Computed values

## (10-10)-oriented Au$_{7}$In$_{6}$Sb$_{2}$ surface in P-3m1, trigonal, 7.9 Å film
HISS results
computed band gap E$_{g}$: 0.0 eV